First-principles data

Compound & Symmetry & Theory & Mean distance from the V site to its 14 nearest neighbours [Å] \\
\hline
Co$_2$VHfB$_6$ & No. 12 & r2SCAN & 2.409 \\